DFT results

At the PBEsol on HSE06 geometries level, a vacant aluminum site complexed with gallium substituting for aluminum in alpha-Al2O3 (charge 0, spin 3/2, about C1 symmetry, nucleus: Al with 6 O at 1.82 to 1.98 Å, 4.69 Å from the atom with the most spin, mean of 2 alike) (remark: a state with opposed spins is lower; the ground state is unsure) shows a ²⁷Al quadrupolar coupling constant of 3.30 MHz and a Voronoi spin population of the atom of -0.003 electrons.
According to DFT-HSE06, magnesium substituting for aluminum complexed with germanium substituting for aluminum in wurtzite AlN (P63mc, no. 186) (charge -1, spin 1/2, about C1 symmetry, nucleus: Al with 4 N at 1.86 to 1.91 Å, 3.15 Å from the atom with the most spin) (remark: this charge is never the stable one) has a ²⁷Al quadrupolar coupling constant of 2.39 MHz, an asymmetry of the EFG tensor of 0.65, a Voronoi spin population of the atom of 0.009 electrons, a PAW-sphere s spin population of the atom of 0.001 electrons, an atomic p spin population ρp (PAW sphere) of 0.002 electrons and a d-projected spin magnetization within the atom's PAW sphere of 0.002 electrons.
According to DFT-HSE06, a vacant oxygen site complexed with aluminum substituting for hafnium in ferroelectric orthorhombic HfO2 (charge 0, spin 1/2, on the O site with 4 Hf at a mean 2.18 Å, about C1 symmetry, nucleus: Al with 6 O at 1.91 to 2.12 Å, part of the defect, 3.77 Å from the atom with the most spin) (remark: the electron may be partly the host's own) has a ²⁷Al quadrupolar coupling constant of -3.49 MHz, an asymmetry of the EFG tensor of 0.79 and a Voronoi spin population of the atom of 0.003 electrons.